Calculations on IrSiS$_{3}$ in R$\bar{3}$, rhombohedral with HSE06 yield a computed band gap of 1.9 eV.
Calculations on Y$_{3}$CuSiS$_{7}$ in P6$_{3}$, hexagonal with r²SCANh yield a computed band gap of 2.7 eV.